Computed values

Y3ScIr7Ge6 (space group Im-3m), random substitutional alloy / r2SCAN / enthalpy of formation -0.93 eV atom⁻¹
TlCu2S2 (thallium copper sulfide) (space group I4/mmm) / r2SCAN / minimum copper–sulfur bond distance d_min 2.33 Å / minimum thallium–sulfur bond distance d_min 3.34 Å
Te2SO7 (space group Pmn21), (110)-oriented surface, terminated by O over 2 O, from the bulk band edges / HSE06 / VBM depth below vacuum 8.57 eV
RuSiGe (25% Ge) (space group P213), random substitutional alloy / r2SCAN / enthalpy of formation -0.55 eV atom⁻¹
Zn2TeSe (space group I-42d), Te on Zn's site / r²SCAN+rVV10 with HSE06 band edges / ZPL (h⁺ capture at q = -1) 1.52 eV / reorganization energy for hole capture by the q = -1 defect 0.71 eV / mean phonon energy ħω for hole capture at q = -1 12 meV / lower limit on the Huang–Rhys factor for hole capture by a center of charge -1 60.2 / classical activation energy for non-radiative capture of a hole by the defect with charge -1 0.23 eV / peak photon energy emitted if hole capture by the -1 charge state is radiative 0.81 eV
BaTi4(PO4)6 (space group R-3), (0001) surface, ending in Ti over 3 O, from the bulk band edges / HSE06 / E_vac − E_CBM 1.13 eV
BiFe0.625Al0.375O3 (space group R3c), random alloy / HSE06 / computed bandgap 3.37 eV
(NH4)3Ga2(PO4)3 (space group C2/c), (20-1)-oriented surface, terminated by O over O, O and 3 H / r2SCAN / surface energy per unit area 0.33 J m-2